DFT results

tetragonal intermetallic Sc2FeAl (space group #123) | DFT-r2SCAN (remark: metallic, and in good metals electrons carry most of the heat) | longitudinal sound speed: 5.64 km/s | transverse sound speed: 3.06 km/s | mean sound speed: 3.42 km/s | Debye temperature: 388 K | minimum lattice thermal conductivity: 0.95 W/(m K)